crystal	space group	system	theory	remark	result
BaPdTe	P63/mmc	-	r2SCAN and r2SCAN+rVV10	-	low-frequency dielectric constant 16.2
YLaTe3	Cmcm	-	r2SCAN+rVV10	-	highest lattice vibrational frequency 210 cm⁻¹; maximum ωLO(Γ) 210 cm⁻¹; DOS-weighted average phonon frequency ωav 103 cm⁻¹; Debye temperature θD from the average phonon frequency 198 K; widest gap in the phonon density of states 0 cm⁻¹; E_ZPE 19.2 meV atom⁻¹
NbNaKOF5	Pna21	-	r2SCAN	-	rms displacement of K along the a axis at 298 K 0.164 Å; u_rms(K) along b at 298 K 0.128 Å; K c-axis RMS displacement at 298 K 0.132 Å; rms displacement of Na along the a axis at 298 K 0.123 Å; u_rms(Na) along b at 298 K 0.132 Å; Na c-axis RMS displacement at 298 K 0.125 Å
RbCrCl3	P-1	-	r2SCAN+U+rVV10	-	isochoric specific heat capacity (298 K) 0.485 J/(g K)
CuEuSb	P63/mmc	-	r2SCAN	-	pressure coefficient of the highest-frequency mode 5.1 cm-1/GPa; Grüneisen parameter of the highest-frequency mode 1.38; lowest mode gamma of vibrations at 50 cm-1 or higher -1.0; modulus of volume elasticity 53 GPa
Sc2Te3	Fddd	-	r2SCAN + spin-orbit coupling	The undoped crystal's own electrons and holes change the coefficient by 10 μV/K or more up to 10¹⁹ per cm³ at 300 K, up to 10²⁰ at 600 K and up to 10²⁰ at 900 K, and the second set's often at heavier doping and lower temperature too. Those values, of which some even have their sign reversed, hang on the overlap, and on giving electrons and holes the same relaxation time. r2SCAN can close a real gap. HSE06 gives these bands a gap of 0.26 eV	undoped conductivity σ along lattice vector c divided by scattering time τ at 300 K 2.7 ×10¹⁸ per Ω m s; undoped conductivity σ along lattice vector c divided by scattering time τ at 600 K 5.8 ×10¹⁸ per Ω m s; undoped conductivity σ along lattice vector c divided by scattering time τ at 900 K 9.5 ×10¹⁸ per Ω m s
Sr2LaBiO6	R-3	-	r2SCAN	-	vibrational Helmholtz free energy at 50 K 48 meV atom⁻¹; vibrational Helmholtz free energy at 100 K 45 meV atom⁻¹; vibrational Helmholtz free energy at 200 K 31 meV atom⁻¹; vibrational Helmholtz free energy at 298 K 7 meV atom⁻¹; vibrational Helmholtz free energy at 600 K -104 meV atom⁻¹; vibrational Helmholtz free energy at 1000 K -309 meV atom⁻¹
MoGdO4	I41/amd	-	HSE06	-	high-frequency dielectric constant ε∞ 3.99; refractive index (RI) 2.00; n_max − n_min 0.176; sub-bandgap reflectance 0.111; αel 10.6 Å³ per formula unit
MgY2Te4	C2/m	at 600 K	r2SCAN+rVV10	-	ω at 50% κph accumulation 37 cm⁻¹; ω at 90% κph accumulation 92 cm⁻¹
ZnFe(CO3)2	P-1	-	r2SCAN+U	-	rms displacement of Zn along the a axis at 298 K 0.082 Å; u_rms(Zn) along b at 298 K 0.081 Å; Zn c-axis RMS displacement at 298 K 0.087 Å; rms displacement of Fe along the a axis at 298 K 0.076 Å; u_rms(Fe) along b at 298 K 0.076 Å; Fe c-axis RMS displacement at 298 K 0.082 Å
BiY3O6	Cmc21	-	r2SCAN + spin-orbit coupling	-	undoped electrical conductivity over relaxation time at 900 K 7.9e-05 ×10¹⁸ per Ω m s
TiSrO3	Imma	electron transport	r2SCAN + spin-orbit coupling	-	peak thermoelectric power factor per relaxation time at 300 K 27 ×10¹⁰ W/(m K² s); peak thermoelectric power factor per relaxation time at 600 K 69 ×10¹⁰ W/(m K² s); peak thermoelectric power factor per relaxation time at 900 K 110 ×10¹⁰ W/(m K² s)
RuZnSbO6	P42nm	-	r2SCAN and HSE06	-	highest longitudinal piezoelectric constant e 0.31 C m⁻²; largest longitudinal piezoelectric charge coefficient 0.9 pC/N; largest shear piezoelectric modulus d 0.9 pC/N; magnitude of the hydrostatic piezoelectric coefficient dh 0.4 pC/N; highest longitudinal piezoelectric coefficient g 5.3 mV m/N; largest squared thickness coupling factor 0.1 %
LN-type TiZnO3	-	-	r2SCAN	signs depend on the cell's orientation	second-order non-linear optical coefficient d33 -25.6 pm/V; second-order non-linear optical coefficient d31 -0.22 pm/V; second-order non-linear optical coefficient d22 0.22 pm/V
BaSr2CrO5	I4/mcm	-	r2SCAN+U and HSE06	-	ν of the strongest IR band 719 cm⁻¹; absolute infrared intensity of the most intense band 1660 km/mol; total intensity of the IR-active modes 6699 km/mol; highest polar longitudinal optical phonon frequency 796 cm⁻¹
InCd2AgS4	I-42m	at 300 K	r2SCAN+rVV10	-	phonon frequency below which 50% of the heat is carried for a grain size of 100 nm 41 cm⁻¹; phonon frequency below which 90% of the heat is carried for a grain size of 100 nm 104 cm⁻¹